Ba3Ga2O6 [I4/mmm], on the lattice of Sr3Ga2O6 by hybrid DFT (HSE06) → lowest optical phonon at the zone centre (negative if imaginary) 70.44 cm⁻¹
Cu1 Sb1 Zn1 [Cmcm, #63] by r²SCAN+rVV10 (remark: doubtful) → density of states within about 0.2 eV of the Fermi level 0.265 states/eV per atom
Mg5 Y1 [Cmmm, #65] by hybrid DFT (HSE06) → volume 24.6 Å³/atom
Mn2As3P5 [P1] by DFT-PBEsol (remark: without LO-TO splitting) → highest zone-center phonon frequency 472 cm-1
ordered Li<sub>0.5</sub>Na<sub>0.5</sub>AgSe [P-3m1, #164] by MS-PBEl → hole mass (harmonic mean over directions) 0.151 m_e
CaRuO3 [Cmcm] by PBEsol+DMFT → largest lasting moment of a d shell in the paramagnet 1.545 μB, largest instantaneous moment of a d shell 1.982 μB
Cu1 Ti1 Zr2 [P4/mmm, #123] by DFT-PBEsol → lowest optical phonon at the zone centre (negative if imaginary) 115.6 cm⁻¹, resistivity from phonons at 300 K (in the basal plane) 31.99 μΩ cm, resistivity from phonons at 300 K (along c) 66.22 μΩ cm, electron-phonon coupling constant λ 0.471, electrons' mean free path at 300 K 3.896 nm
ZrCr2Mn [F-43m] by DFT (r2SCAN) → lowest optical phonon at the zone centre (negative if imaginary) 239.0 cm⁻¹
As1 Br4 La4 P1 [C2/m, #12] by rev-vdW-DF2 → volume 32.1 Å³/atom
Co2 Mn1 Pd1 [P4mm, #99] by AM05 → volume 12.2 Å³/atom
Hg5Se2Te3 [I-4m2] by Stillinger-Weber (force field) (remark: without LO-TO splitting) → highest zone-center phonon frequency 204 cm-1
ordered Hf<sub>0.5</sub>Zr<sub>0.5</sub>B<sub>2</sub> [P6/mmm, #191] by DFT (r2SCAN) → calculated band gap 0.00 eV
Cs2MoF5 [P4/mmm], +0.75% biaxial strain in the (001) plane by r²SCAN+D3(BJ)-ATM (remark: not the ground state) → largest spin moment on one atom 1.945 μB, energy relative to the unstrained cell 0.296 meV/atom, mean in-plane stress, positive in tension 0.273 GPa
ordered In<sub>0.25</sub>Ga<sub>0.5</sub>Al<sub>0.25</sub>P [P-4m2, #115] by SevenNet-0 (machine-learned potential) → volume 22.1 Å³/atom
Rh2Cu3 [I4/mmm] by DFT (r2SCAN) (remark: doubtful) → net magnetic moment 0.34 μB/atom
Zr2RuCo3 [R-3m] by PBEsol+SOC → density of states within about 0.2 eV of the Fermi level 1.176 states/eV per atom
InTeS [Cmcm], at 3 GPa by TM → density of states within about 0.2 eV of the Fermi level 0.208 states/eV per atom
Al6 Sc2 Y1 [P6/mmm, #191] by DFT-PBEsol → elastic constant C33 121.7 GPa, elastic constant C44 77.42 GPa, Poisson's ratio (Hill average) 0.182, longitudinal speed of sound in a polycrystal 7.239 km/s, transverse speed of sound in a polycrystal 4.513 km/s, elastic Debye temperature 556.2 K
Bi1 O12 Y6 [R-3, #148], biaxially strained by -3% in the (11-20) plane by MACE-MPA-0 (machine-learned potential) (remark: without LO-TO splitting) → highest zone-center phonon frequency 635 cm-1
Cl6 Hg1 Pd1 Tl2 [C2/m, #12], +4.5% shear, axes [001] and [010] by DFT-PBEsol → lowest optical phonon at the zone centre (negative if imaginary) 23.22 cm⁻¹, mean electronic relative permittivity 4.598, long-wavelength refractive index (mean over directions) 2.144
Hf1 Sb1 Y1 [I4/mmm, #139] by DFT (r2SCAN) → calculated band gap 0.00 eV
Mg2 Sn2 Sr1 [I4/mmm, #139] by DFT-PBEsol → lowest optical phonon at the zone centre (negative if imaginary) 41.39 cm⁻¹
Cd5Cu [P4/mmm], on the lattice of Au5Cu by DFT (r2SCAN) → lowest optical phonon at the zone centre (negative if imaginary) 52.27 cm⁻¹
Mo1 Ni1 Ru1 W1 [Pmm2, #25] by hybrid DFT (HSE06) (remark: without LO-TO splitting) → highest zone-center phonon frequency 235 cm-1